DFT results

We ran r2SCAN+U on the (100) face of piemontite (Ca2MnAl2Si3O13H) (Ca-terminated, with O, O and O beneath) and found that its surface energy per unit area is 1.49 J m-2.
We ran r2SCAN+U on the (011) face of MnBaP2O7 [P2_1/c] (Ba-terminated, with O, Mn and O beneath) and found that its surface energy per unit area is 0.73 J m-2.
We ran DFT-r2SCAN on the (010) face of Ga2PdTm [Cmcm] (Tm-terminated, with 2 Ga beneath) and found that its surface energy per unit area is 1.31 J m-2.
We ran DFT-r2SCAN on the (010) surface of La2Ir3Ge5 [Ibam] (ending in Ge over Ir) and found that its surface energy per unit area is 1.07 J m-2.
We ran DFT-r2SCAN on the (100) surface of Mg2Au3Zn [P4/mmm] (ending in half a plane of Mg2Zn over 3 Au) and found that its surface energy per unit area is 1.22 J m-2.
When the (114) face of Cu2Ba3O5 [Immm] (Cu-terminated, with BaO beneath) is calculated with DFT-r2SCAN, the surface energy per unit area is 0.82 J m-2.
We ran DFT-r2SCAN on the (250) surface of Ba3Ti2O7 [Fmm2] (ending in BaO2 (out of Ba3Ti2O7) over BaTiO2 (out of Ba3Ti2O7), Ba2TiO5 (out of Ba3Ti2O7), Ba2Ti2O5 (out of Ba3Ti2O7) and Ba3Ti2O7) and found that its surface energy per unit area is 1.03 J m-2.
We ran DFT-r2SCAN on the (10-12) face of 2H-copper indium oxide [P6_3/mmc] (O-terminated, with CuO beneath) and found that its surface energy per unit area is 1.19 J m-2.
When the (101) surface of Sr2ScO3F [P4/nmm] (ending in O (out of ScO) over Sc (out of ScO) and OF) is calculated with DFT-r2SCAN, the surface energy per unit area is 0.80 J m-2.
When the (110) face of BiTiZr [I4/mmm] (terminated by half a layer of Ti, with ZrBi beneath) is calculated with DFT-r2SCAN, the surface energy per unit area is 1.05 J m-2.
We ran DFT-r2SCAN on the (10-10) face of TiP-type hafnium monophosphide (terminated by P (out of Hf2P), with 2 Hf (out of Hf2P) and 2 P beneath) and found that its surface energy per unit area is 1.45 J m-2.
When the (101) face of MgLa2O4 [I4/mmm] (terminated by half a layer of MgO, with O beneath) is calculated with DFT-r2SCAN, the surface energy per unit area is 0.95 J m-2.